LDA run on Ba6 S3 Se1 Te2 [C2, #5] (remark: doubtful: it includes the strain energy of another functional's geometry) finished: ΔHf = -2.0 eV atom⁻¹
MACE-MPA-0 (machine-learned potential) run on Ga1 Mg1 Ru1 [Pmmm, #47] finished: ΔHf = -0.2 eV atom⁻¹
AM05 run on K2CaSnGeS4 [Cm] finished: ΔHf = -1.2 eV atom⁻¹
SevenNet-0 (machine-learned potential) run on RbVN2 [I-42d] (remark: doubtful) finished: ΔHf = -0.8 eV atom⁻¹
PET-OMAD-S (machine-learned potential) run on ordered Ga0.5Al0.5As [Pmm2, #25] finished: ΔHf = -0.4 eV atom⁻¹
PBEsol run on TiIrPtAu [Pmmm] finished: ΔHf = -0.6 eV atom⁻¹
PBEsol run on La3LuAg4O4 [I4mm] finished: ΔHf = -2.0 eV atom⁻¹
LDA run on Cd1 S3 Zn2 [P31m, #157] (remark: doubtful: it includes the strain energy of another functional's geometry) finished: ΔHf = -0.8 eV atom⁻¹